First-principles data

(110)-oriented orthorhombic BaCuMnSe3 surface (Cmcm, orthorhombic), 3.8-Å-thick slab | r²SCAN+SOC | IP: 4.61 eV
Ni2GaP, (010) film, about 8 Å thick (on the ordered crystal's own axes) | OFR2 | calculated energy gap: 0.00 eV
CsCuAs (C2/m) | r2SCAN meta-GGA | lattice constant a: 14.09 Å | unit cell dimension b: 4.168 Å | lattice parameter c: 6.750 Å | density ρ: 4.780 g/cm3 | ⟨dNN⟩: 2.727 Å | conventional unit cell angle β: 107.9 degrees
triclinic MgHfZn11 (P-1, triclinic), Li-on-Zn substitution (Li_Zn) (site 5 of 7), on 1 of 22 sublattice sites | DFT (PBEsol) | density of electronic states g(E) within roughly 0.4 eV on either side of the Fermi level: 0.249 states/eV per atom
tetragonal NbRhPtCu (I-4m2, tetragonal) | HSE06 hybrid DFT (remark: doubtful: it includes the strain energy of another functional's geometry) | formation energy per atom: -0.63 eV/atom
(100)-oriented monoclinic FePt2Ni6 surface (C2/m, monoclinic), 7.7-Å-thick slab | r2SCAN meta-GGA | density of electronic states g(E) within roughly 0.2 eV on either side of the Fermi level: 0.910 states/eV per atom | electron spin polarization in an energy window around EF: -67.95 % | largest atomic spin magnetic moment: 3.193 Bohr magnetons
(11-20)-oriented hexagonal SrAs surface (P-6m2, hexagonal), 14.4-Å-thick slab | r2SCAN meta-GGA | electron affinity: 2.40 eV
monoclinic Ba4Sn2SiGe9 (Cm, monoclinic) | DFT (PBEsol) | density of electronic states g(E) within roughly 0.4 eV on either side of the Fermi level: 0.417 states/eV per atom | mixing enthalpy with respect to Cm Ba4Sn3Ge9 and Cm Ba4Si3Ge9: 5.287 meV/atom
(110)-oriented cubic YScPt2 surface (Fm-3m, cubic), 7.1-Å-thick slab | r2SCAN meta-GGA | E_surf: 1.15 J/m2
BaSrSO (I-4m2) | DSH | calculated energy gap: 4.03 eV
monoclinic Au7AgIn2Sn2 (C2/m, monoclinic), Al-on-Sn substitution (Al_Sn), on 1 of 4 sublattice sites | DFT (PBEsol) (remark: doubtful) | density of electronic states g(E) within roughly 0.4 eV on either side of the Fermi level: 0.365 states/eV per atom
monoclinic SrCa2LaIr (P2/m, monoclinic), Rh-on-Ir substitution (Rh_Ir), on 1 of 6 sublattice sites | r2SCAN meta-GGA | substitutional energy: 0.09 eV
orthorhombic Fe3Co4NiB4 (Cmm2, orthorhombic), neutral Fe on the Co site (Fe_Co) (next to 4 B, 3 Co, 5 Fe and 3 Ni), 36-atom cell, μi = μi(pure element) | r²SCAN+rVV10 | energy of formation: -0.06 eV
Co4Si3Ge (Cm) | r2SCAN meta-GGA | formation energy per atom: -0.29 eV/atom
triclinic Cd3Hg5O8 (P1, triclinic) | SevenNet-l3i5+D3(BJ) (machine-learned potential) | atomic volume: 15.1 Å3/atom
Mn3Ga, (10-10) film, about 9 Å thick | DFT (PBEsol) (remark: not the ground state; doubtful: the cells may be in different spin or electronic states, so their differences needn't come from the stated change) | net magnetization: 0.07 μB per atom
C14 YOs2 (P63/mmc, hexagonal) | r2SCAN meta-GGA | density of electronic states g(E) within roughly 0.4 eV on either side of the Fermi level: 0.871 states/eV per atom
TiMoSe4 (Cm), sheet, 4 layers | r²SCAN+D3(BJ)-ATM | density of electronic states g(E) within roughly 0.2 eV on either side of the Fermi level: 0.532 states/eV per atom
rhombohedral Ru6NiAl7 (R-3, rhombohedral), Hg-on-Al substitution (Hg_Al) (next to 2 Ni and 6 Ru), on 1 of 14 sublattice sites | TM (remark: doubtful: it includes the strain energy of another functional's geometry) | substitutional energy: 3.06 eV
Sc5Si2Bi (Fmmm), neutral Sc-on-Bi antisite, 32-atom cell, from the pure elements | r²SCAN+D3(BJ) | energy of formation: 3.53 eV
Ba3Be3As2PH3 (R3) | SevenNet-l3i5 (machine-learned potential) | formation energy per atom: -0.66 eV/atom
(100)-oriented tetragonal Ir2Zn2B surface (P4/mbm, tetragonal), 5.7-Å-thick slab | r²SCAN+SOC (remark: doubtful: it includes the strain energy of another functional's geometry) | E_surf: 2.32 J/m2
MgScRhPd (F-43m) | DFT (PBEsol) | formation energy per atom: -0.80 eV/atom
Hf3C2O (C2/m) | r2SCAN meta-GGA | density of electronic states g(E) within roughly 0.4 eV on either side of the Fermi level: 0.225 states/eV per atom